Computed values

crystal; space group; system; functional; remark; result
Sn2Cd2SSe3; Pmm2; -; r²SCAN; -; cell volume per atom 25 Å3/atom
NaZnSH; R-3m; on the lattice of NaZnSeH; DSH; -; theoretical smallest valence-to-conduction band gap at the same k-point 4.360 eV
Ga5In2As7; R3m; -; MACE-MPA-0+D3(BJ) (machine-learned potential); -; bulk modulus B 65 GPa
pyrite-type magnesium peroxide; -; -0.5% (001) biaxial strain; GGA-PBEsol; without LO-TO splitting; highest optical phonon frequency at Γ 910 cm-1
TiCdCu2S4; I-42m; uniaxial [100] strain of -1.5%; GGA-PBEsol; doubtful; static relative permittivity 15
AlGa5P2As4; R3; -; GFN1-xTB (tight binding); -; cell volume per atom 23 Å3/atom
CuNiMn; I4mm; -; HSE; -; frequency of the lowest Γ-point optical mode (negative values denote imaginary frequencies) 193.9 cm-1
Al2RuSc3; P4/mmm; -; HSE; -; cell volume per atom 18 Å3/atom
Ti2NbFe2Pd; I4/mmm; -; MS2; doubtful: it includes the strain energy of another functional's geometry; E_form -0.4 eV atom⁻¹
AuAsTe4; C2/m; uniaxial [100] strain of -0.75%; WC; -; cell volume per atom 27 Å3/atom
Nb7Ti; P4/mmm; -; GGA-PBEsol; -; density of states within about 0.2 eV of the Fermi energy 1.623 states/eV per atom
CuRuZrSc; F-43m; -; AM05; -; cell volume per atom 17 Å3/atom
AgSiAs; R3m; -; GGA-PBEsol; -; bulk modulus B 62 GPa
TaCuRhZn; I-4m2; -; PBEsol+DMFT; -; "maximum long-time d-shell magnetic moment in the paramagnetic phase 0.091 μB; maximum short-time (τ = 0) d-shell moment 1.193 μB; quasiparticle mass enhancement 1.034"
ZnMoV2; P4/nmm; -; MACE-MPA-0 (machine-learned potential); -; "Hill shear modulus 45.84 GPa; VRH Young's modulus 126.4 GPa; elastic tensor component C11 274.0 GPa; elastic tensor component C12 122.2 GPa; elastic tensor component C13 132.3 GPa; elastic tensor component C33 243.8 GPa"
ordered Sc0.75Al0.25N; I4/mmm; -; r2SCANh; -; theoretical VBM–CBM gap 1.4 eV